Calculated properties

## Cr(CO)6 adsorbate on the clean (111) surface of iridium, coverage 0.98 per nm², reacted: split into CrC4O4 (on Ir) and 2 × CO (on Ir), 2 Cr-C bonds opened
rev-vdW-DF2 results
remark: the same calculation in r2SCAN+rVV10 missed its lab check; other products may be lower
reactive adsorption energy from the gas (negative if exothermic): -3.86 eV

## a-SiO2 slab with 4.1 surface OH per nm², trimethylindium adsorbed, 1.45 nm² supercell
r2SCAN+rVV10 results
remark: one patch of a glass that a learned potential made; the slab has a lower form
change in the cell's dipole moment on adsorption (positive if its positive end points outward): 0.15 e Å
zero-point correction to the adsorption energy: 0.07 eV
harmonic entropy of adsorption (250 °C, 1 bar): -189 J/(mol K)

## IGZO in No. 10, Fe(Ga), ordered cation arrangement, net magnetization 4 μB (q = +1), 5 μB (q = 0)
DD-r2SCAN results
remark: such barriers missed their lab check, and real ones can be far lower
classical capture barrier from the configuration-coordinate curves (electron capture at charge +1): 0.72 eV
Marcus capture barrier (electron capture at charge +1): 1.21 eV
classical capture barrier from the configuration-coordinate curves (hole capture at charge 0): 0.00 eV
Marcus capture barrier (hole capture at charge 0): 0.01 eV

## amorphous In-Ga mixed oxide with a molar In-to-Ga ratio of 2:1, O atom (bonded to 3 In and 1 Ga; 3.97 Å from the defect) at interstitial H (charge -1; as a hydroxyl; nearest metals In at 2.4 Å, In at 2.5 Å, In at 2.6 Å, Ga at 2.8 Å and In at 3.1 Å)
HSE06 on r2SCAN geometries results
remark: such values missed their lab check; a learned potential made the glass; the structure isn't a minimum in HSE06; it may ionize in a larger cell; metals trap two of the electrons, and in HSE06 such forms are almost never as stable as charge +1
quadrupole coupling C_Q of ¹⁷O: -2.21 MHz

## C2H4 adsorbed on Si-terminated ZrSi2(021) (axes c < a < b)
detailed balance with unit sticking on r2SCAN+rVV10//rev-vdW-DF2 results
remark: the same calculation in rev-vdW-DF2 missed its lab check on binding energies
log10 of the desorption rate constant in s⁻¹ (200 °C): 1.9
log10 of the desorption rate constant in s⁻¹ (300 °C): 4.5
log10 of the desorption rate constant in s⁻¹ (400 °C): 6.3

## elementary step Mo(C2H5)F3* + * → MoF3* + C2H5* on Mo(110)
r2SCAN+rVV10//rev-vdW-DF2 results
remark: the same calculation in rev-vdW-DF2 missed its lab check
activation barrier from the adsorbed reactant: 0.59 eV

## monoclinic HfO2 in P21/c, N on O's site next to interstitial Li, in its lowest form at each charge
HSE results
remark: the pair may not be bound; not checked against measurements
relaxation volume (charge +3, Fermi level at the valence band top): 6.2 Å³
relaxation volume (charge +3, Fermi level at the conduction band bottom): 6.4 Å³

## Al silicate Al-O scission by H2O2(aq) (cluster model Al(OH)2(H2O)-OSi(OH)3, no O-O scission), microsolvated by 3 extra waters, 1 mol/L etchant, metal binds the entering ligand first
DLPNO-CCSD(T)/CBS//B3LYP-D4 plus ωB97M-V/SMD solvation results
remark: this method missed its lab check; the metal has fewer neighbors than in many solids, so may react far more easily than its film; the metal may hold too few waters; ωB97M-V's barriers on metals are below measured ones; forms with a further bridge, which can be much lower, were left out
Gibbs energy barrier at 25 °C (largest rise from the reactants or any minimum reached first): 61.7 kJ/mol
log10 of the Eyring rate per bond in s⁻¹ (25 °C, 1 mol/L of etchant): 2.0

## beta-silicon nitride, Re(Si), spin state with total moment 1 μB for defect charge -2 and 0 μB for defect charge -3
HISS results
remark: one charge is never the lowest (negative U); such values missed their lab check
vertical emission energy if radiative (electron capture at charge -2): 1.47 eV
vertical photoionization energy (electron release from charge -3): 3.35 eV
vertical emission energy if radiative (hole capture at charge -3): 3.28 eV
vertical photoionization energy (hole release from charge -2): 5.15 eV

## gaseous BBr3⁺, doublet, cation of: boron tribromide
ωB97X-D3(BJ) results
harmonic wavenumber (mode 1 of 6 in ascending order): 139 cm-1
harmonic wavenumber (mode 2 of 6 in ascending order): 154 cm-1
harmonic wavenumber (mode 3 of 6 in ascending order): 297 cm-1
harmonic wavenumber (mode 4 of 6 in ascending order): 329 cm-1
harmonic wavenumber (mode 5 of 6 in ascending order): 619 cm-1
harmonic wavenumber (mode 6 of 6 in ascending order): 1016 cm-1

## uncovered monoclinic ZrO2(-111), reaction Hf(NMe2)3* → Hf(NMe2)2* + NMe2* (further dissociation; following Hf(NMe2)4 → Hf(NMe2)3* + NMe2*; the grafted Hf is bonded to three O of the surface), 1.33 nm² surface cell
r2SCAN+rVV10 results
N-Zr distance at the transition state (a bond that the reaction forms): 2.22 Å
Hf-N distance at the transition state (a bond that the reaction breaks): 3.00 Å
lower bound on the transition state's imaginary frequency: 59 cm-1

## a shorted capacitor of polar (Pca21) ZrO2 (111) between Ni(111) electrodes, 6 cation planes thick, fcc Ni strained to fit the film, abrupt single-domain model, polarization counted from cubic fluorite
HSE06 band edges on the r2SCAN+rVV10 line-up results
remark: this method missed its lab check
electron barrier (interface that the polarization points away from): 1.79 eV
electron barrier (interface that the polarization points toward): 1.90 eV
hole barrier (interface that the polarization points away from): 3.73 eV
hole barrier (interface that the polarization points toward): 3.62 eV

## dissociation of adsorbed HCO into CH* and O* on Si-terminated NiSi2(111)
harmonic transition-state theory on rev-vdW-DF2 results
remark: this method missed its lab check on barriers
log10 of the forward rate constant in s⁻¹ (200 °C): 0.2
log10 of the forward rate constant in s⁻¹ (300 °C): 2.5
log10 of the forward rate constant in s⁻¹ (400 °C): 4.2
log10 of the backward rate constant in s⁻¹ (300 °C, per site at unit coverages): 2.4

## Zr-doped zinc-blende GaN (6.25% of cation sites) with 2.08% compensating cation vacancies, zero pressure, one Ga44Zr3N48 SQS
r²SCAN results
remark: the same calculation in HSE06 missed its lab check
calculated band gap (counting any defect levels): 1.48 eV

## clean TiN(100) surface, reaction Ru(tmm)(CO)3 → Ru(tmm)(CO)2* + CO* (Ru(tmm)(CO)3 = tricarbonyl(trimethylenemethane)ruthenium) at a full inhibitor layer of butylamine (bound by BuNH2 → C4H10N* + ½ H2; 5.6 per nm²), 1.78 nm² slab cell, gas phase at 10 Pa
transition-state theory on r2SCAN+rVV10 results
remark: not checked against measurements; from a constrained structure, not a true saddle; its electronic state is in doubt; the final products' energy is unknown; with estimated vibrations
log10 of the net rate per site in s⁻¹, ignoring competing reactions (150 °C): -44.9
log10 of the net rate per site in s⁻¹, ignoring competing reactions (250 °C): -36.8
log10 of the net rate per site in s⁻¹, ignoring competing reactions (350 °C): -31.2

## gas-phase dissociation Ta(NtBu)(NEt2)2⁻ → Ta(NEt2)2⁻ + NtBu
ωB97M-V//ωB97X-D3(BJ) results
remark: not checked against measurements; a ground state's spin is unsure
dissociation energy at 0 K: 6.27 eV

## Si(100)-(2×1), with one Cl on each dimer atom, reaction Cl* + PH3 → PH2* + HCl, 1.18 nm² cell
ωB97M-V//r2SCAN+rVV10 results
remark: not checked against measurements; the gaseous product is hardly bound there
reaction energy (from the separated reactants to the adsorbed products): 0.70 eV

## single W atom on freestanding 1H-WS2 monolayer with one S vacancy in the top S layer
r2SCAN+rVV10 results
remark: not checked against measurements; from below, a trap on the path costs more to leave; assumes that the spin changes freely
barrier to pass through the sheet from where it lands (from above): 4.12 eV
barrier to pass through the sheet from where it lands (from below): 2.67 eV

## isolated neutral Mn–Sb atom pair, most stable electronic state found
scalar-relativistic r2SCAN results
energy of the next electron configuration found above the lowest (0.35 Å apart): 0.92 eV
energy of the next electron configuration found above the lowest (0.5 Å apart): 0.76 eV
energy of the next electron configuration found above the lowest (0.6 Å apart): 0.21 eV
energy of the next electron configuration found above the lowest (0.7 Å apart): 0.84 eV
energy of the next electron configuration found above the lowest (0.8 Å apart): 0.72 eV
energy of the next electron configuration found above the lowest (0.9 Å apart): 1 eV

## vitreous Al3O3N, reaction Al-O + H2O → Al-OH + H-O of one molecule with one Al-O bond, at one Al–O bond (1.74 Å) chosen for its low-lying transition state, where the attacked Al has 3 O and 1 N neighbors and the leaving O has 3 Al, at 117° and 126° to the bond
r2SCAN on r2SCAN+rVV10 geometries results
remark: barely checked against measurements; a learned potential made the glass; other bonds change too; probably about 0.2 eV too low, to judge by coupled cluster on molecules; the search is unsure in glasses with a metal; the attacked bond doesn't fully break
transition-state energy (relative to the free gas and the empty glass): 0.51 eV

## copper in No. 225, W_Cu + H_i defect complex, 4.04 Å pair in a 108-site cell, 1 host atom common to both first shells, H–Cu coordination number 6
r²SCAN results
change in the relaxation volume on pairing: 0.2 Å³
largest displacement of a host atom: 0.05 Å
Bader charge of W: 0.55 e
shortest W-Cu distance: 2.56 Å
displacement of W off the lattice site: 0.02 Å
Bader charge of H: -0.29 e

## Cu_Al at the metastable Σ5 (310)[001] STGB in θ-CuAl2, substituting on the most open Al site, one antisite atom per 0.91 nm²
r²SCAN results
remark: not checked against measurements
segregation energy from a substitutional site in bulk CuAl2 (negative if bound): -0.02 eV

## the reaction RuCl3* → RuCl2* + Cl* on Ru/Si-terminated CsCl-type RuSi(110)
r2SCAN+rVV10//rev-vdW-DF2 results
remark: the same calculation in rev-vdW-DF2 missed its lab check; the saddle has no imaginary mode on a rigid slab
activation barrier from the adsorbed reactant: 0.35 eV

## an α-In2Se3-type monolayer of Ga2S3 in its polar form, the polar form is taken with its fourfold metal below and sixfold above, doped by two symmetric gates, carriers at 300 K, atoms held fixed, steps are vacuum above minus below, each extrapolated to the plane midway between the outermost atoms
r2SCAN+rVV10 results
remark: not checked against measurements
electrostatic potential step with 10×10¹³ holes per cm²: -1310.9 mV
electrostatic potential step with 3×10¹³ holes per cm²: -1513.3 mV
electrostatic potential step with 1×10¹³ holes per cm²: -1568.7 mV
electrostatic potential step with no carriers: -1596.2 mV
electrostatic potential step with 1×10¹³ electrons per cm²: -1596.5 mV
electrostatic potential step with 3×10¹³ electrons per cm²: -1594.1 mV

## CN on NiSi(111) with mixed Ni/Si termination, surface cell area 1.16 nm²
RPBE//rev-vdW-DF2 results
remark: not checked against measurements; the surface itself rearranges
mean formation energy per adsorbate (8.6 per nm², against CH4(g), NH3(g) and H2(g)): 3.17 eV
mean formation energy per adsorbate (10.4 per nm², against CH4(g), NH3(g) and H2(g)): 3.44 eV

## amorphous-phase Ga2O3, O atom (bonded to 3 Ga; 2.56 Å from the defect) at an O vacancy holding one H (charge +1; as H on metal; the missing O was bonded to 3 Ga; nearest metals Ga at 1.7 Å, Ga at 2.5 Å, Ga at 2.6 Å, Ga at 3.6 Å and Ga at 3.6 Å)
HSE06 on r2SCAN geometries results
remark: such values missed their lab check; a learned potential made the glass; includes a lasting rearrangement of the glass
quadrupole coupling C_Q of ¹⁷O: 5.93 MHz

## (0001)-oriented ruthenium surface in No. 194
rev-vdW-DF2 results
remark: not checked against measurements
work function: 5.26 eV
lab value: Ru (hcp, P63/mmc): work function = 5.4 eV (single crystal, (0001) face)

## gallium nitride, Ni(i), charge +1, spin 1/2, about Cs symmetry, nucleus: Ga with 4 N at 1.93 to 1.95 Å, 3.84 Å from the atom with the most spin
r2SCAN on HSE06 geometries results
quadrupole coupling eQVzz/h of ⁶⁹Ga: 8.03 MHz
net spin on the atom (in its Voronoi cell): 0.000 electrons

## dissociation of adsorbed OH into adsorbed H and O on Si-terminated tetragonal WSi2(112)
rev-vdW-DF2 results
remark: this method missed its lab check; the surface itself rearranges
activation barrier from the adsorbed reactant: 1.43 eV

## an isolated pair of neutral F and Ni atoms, lowest electronic state found, positive if the Ni end is positive
scalar-relativistic r2SCAN results
dipole moment (1.5 Å apart): 2.83 D

## C54 TiSi2 in Fddd, In migration by the vacancy mechanism, path: the lowest for long-range travel along one line, on Ti's site, paired with a vacancy of Ti
GGA-PBEsol results
remark: a rival form or path lies close; not checked against measurements
migration barrier at a hydrostatic volume change of -1.5%: 4.252 eV
migration barrier at a hydrostatic volume change of +1.5%: 4.002 eV
migration barrier at -2% biaxial strain in the (001) plane: 4.373 eV
migration barrier at +2% biaxial strain in the (001) plane: 3.779 eV
migration barrier at -1% strain under uniaxial stress along [100]: 4.176 eV
migration barrier at +1% strain under uniaxial stress along [100]: 4.058 eV

## the reaction 1/2 [RhCl3]2(g) + 3 SiH2Cl2(g) → Rh(s) + 3 SiHCl3(g) + 3/2 H2(g)
optB88-vdW//rev-vdW-DF2 results
remark: this method missed its lab check, putting depositions too far uphill
electronic reaction energy: -4.05 eV
reaction free energy with each gas at 1 bar (200 °C): -4.41 eV
reaction free energy with each gas at 1 bar (300 °C): -4.47 eV
reaction free energy with each gas at 1 bar (400 °C): -4.53 eV